{"compound": "GeMg₂O₆Si", "space_group": "C2/m", "method": "r2SCAN meta-GGA", "volume per atom [Å³ per atom]": 8.6}
{"compound": "MgScHf2N", "space_group": "P4/mmm", "method": "HSE06 hybrid DFT", "volume per atom [Å³ per atom]": 17.8}
{"compound": "Mg2Y3Sc", "space_group": "P4/mmm", "system": "+3% uniaxial strain along [100]", "method": "DFT-LDA", "volume per atom [Å³ per atom]": 26.3}
{"compound": "C₂In₃", "space_group": "R3̄m", "method": "r2SCAN+D3(BJ)", "volume per atom [Å³ per atom]": 15.9}
{"compound": "RaS", "space_group": "P6₃/mmc", "method": "HISS", "volume per atom [Å³ per atom]": 35.0}
{"compound": "stannite Cu₂GeTe₄Zn", "method": "HSE06 hybrid DFT", "volume per atom [Å³ per atom]": 27.5}
{"compound": "Ir₄NiSi₂", "space_group": "R3̄m", "system": "+4.5% biaxial strain in the (0001) plane", "method": "r2SCAN meta-GGA", "volume per atom [Å³ per atom]": 14.3}
{"compound": "O₇Si₂SnZr", "space_group": "C2", "method": "r2SCAN meta-GGA", "volume per atom [Å³ per atom]": 12.8}
{"compound": "TiAl3-type InPd₃", "method": "SOGGA", "volume per atom [Å³ per atom]": 15.5}
{"compound": "Ni₆TiZr", "space_group": "Cmmm", "method": "SOGGA", "volume per atom [Å³ per atom]": 11.9}
{"compound": "PdAg5", "space_group": "Cmmm", "system": "+2.4% biaxial strain in the (100) plane", "method": "PET-MAD-S 1.6 (machine-learned potential)", "volume per atom [Å³ per atom]": 17.2}
{"compound": "AgBa₂Br₆Na", "space_group": "R3", "system": "at 1 GPa", "method": "DFT (PBEsol)", "volume per atom [Å³ per atom]": 31.4}